According to ωB97M-V/C-PCM//B3LYP-D4, the aqueous cleavage of the In-O bond of In(OH)2(H2O)-OSn(OH)3 (a cluster model of an oxide of In, Ga, Zn or Sn, such as IGZO or ITO) by HF with H3O⁺ (via initial addition of the incoming ligand to the metal, 1 M etchant as a preformed complex, 3 added explicit waters) (remark: this method missed its lab check; the change with temperature is unreliable; the metal has fewer neighbors than in many solids, so may react far more easily than its film; the metal may hold too few waters; ωB97M-V's barriers on metals are below measured ones; forms with a further bridge, which can be much lower, were left out) has a log10(k$_{Eyring}$/s⁻¹) per bond at 80 °C with 1 mol/L pre-associated etchant of 2.2. According to DLPNO-CCSD(T)/CBS//B3LYP-D4 plus ωB97M-V/SMD solvation, hydrolytic cleavage of the silicon–oxygen bond of the SiO$_2$ model compound Si(OSiH$_3$)$_2$(OH)-OSiH$_3$ by H$_3$O⁺ in aqueous acid (extra explicit waters: 3, etchant: 1 M, mechanism: associative) (remark: this method missed its lab check; the change with temperature is unreliable; probably too high, as the hydronium must stay beside the bond) has a lg(k/s⁻¹) per bond from Eyring theory at 80 °C and c(etchant) = 1 mol/L of -3.2 and a lg(k/s⁻¹) per bond from Eyring theory at 160 °C and c(etchant) = 1 mol/L of -2.2.